According to ωB97M-V//r²SCAN+rVV10, the reaction O-H* + MoO2Cl2 → O-MoO2Cl* + HCl at a full inhibitor layer of (dimethylamino)trimethylsilane (bound by SiMe3(NMe2) + H* → SiC3H9* + C2H7N; 3.1 per nm²) on hydroxylated m-HfO2(-111) (2.3 terminal OH/nm², 2.3 bridging OH/nm²) (1.31 nm² cell) (remark: not checked against measurements; from a constrained structure, not a true saddle; the products lie above the transition state) has a transition-state energy (relative to the separated reactants) of 0.91 eV and a shift of the transition-state energy by the inhibitor (inhibited less uninhibited surface, each at its best site) of 2.65 eV.

At the optB88-vdW//r²SCAN+rVV10 level, the reaction [C5H7O2]* + RuCpEt(CO)2 → [C5H7O2]Ru(C5H5)Et(CO)* + CO (RuCpEt(CO)2 = dicarbonyl(cyclopentadienyl)(ethyl)ruthenium) at a full inhibitor layer of acetylacetone (enol) (bound by Hacac → C5H7O2* + ½ H2; 3.4 per nm²), less one molecule per cell, on bare TiN(100) (1.78 nm² cell) (remark: not checked against measurements; from a constrained structure, not a true saddle; its electronic state is in doubt; other bonds change too) shows an activation barrier (from the adsorbed state) of 3.17 eV.

At the r²SCAN+rVV10 level, Si(NCO)4 adsorbed on clean (0001) facet of Ru (1.01 nm² cell) shows a molecular adsorption energy (negative if bound) of -2.86 eV.

According to transition-state theory on ωB97M-V//r²SCAN+rVV10, the reaction Mo(CO)2(NO)* + H2 → Mo(CO)(NO)(H2)* + CO on methylated amorphous SiO2 (a model of SiOCH), with 2.8 Si-CH3 and 1.4 OH per nm², carrying the product of O-H* + Mo(MeCp)(CO)2(NO) → O-Mo(CO)2(NO)* + MeCpH (1.45 nm² cell, gas at 10 Pa) (remark: not checked against measurements; a lower path may exist; one patch of a glass that a learned potential made; the slab may have a lower form) has a log10 of the net rate per site in s⁻¹, ignoring competing reactions (150 °C) of -14.8, a log10 of the net rate per site in s⁻¹, ignoring competing reactions (250 °C) of -11.3, a log10 of the net rate per site in s⁻¹, ignoring competing reactions (350 °C) of -8.9 and a log10 of the net rate per site in s⁻¹, ignoring competing reactions (450 °C) of -7.1.

According to optB88-vdW//r²SCAN+rVV10, HfCl4 adsorbed on a full inhibitor layer of butanoic acid (bound by nPrCOOH → C4H7O2* + ½ H2; 6.1 per nm²), less one molecule per cell, on bare Cu(111) (1.48 nm² cell) (remark: not checked against measurements; it binds more strongly between the inhibitors) has a molecular adsorption energy (negative if bound) of -0.46 eV.

At the transition-state theory on r²SCAN+rVV10 level, H2 adsorbed on a full inhibitor layer of ethanethiol (bound by EtSH → C2H5S* + ½ H2; 6.1 per nm²) on clean (110) facet of W (1.48 nm² cell) (remark: this method missed its lab check on layers' densities and losses) shows a log10 of the prefactor of molecular desorption in s⁻¹ (250 °C) of 10.9, a log10 of the rate constant of molecular desorption in s⁻¹ (150 °C) of 11.6, a log10 of the rate constant of molecular desorption in s⁻¹ (250 °C) of 11.5, a log10 of the rate constant of molecular desorption in s⁻¹ (350 °C) of 11.4 and a log10 of the rate constant of molecular desorption in s⁻¹ (450 °C) of 11.3.